Computed values

- TaZrC₂ (space group P-6m2, no. 187), external pressure of 6 GPa: DFT-PBE theoretical density 8.929 g cm⁻³, average nearest-neighbor distance ⟨d_NN⟩ 2.167 Å, mean C-site bond distance (CN = 4) 2.190 Å